compound	space group	case	theory	result
kesterite-type Cu2ZnSiTe4	-	-	r2SCAN	static ε_r 12.5
TaNbB	Cmcm, orthorhombic	(170) facet	r2SCAN+rVV10	E_surf 3.43 J/m2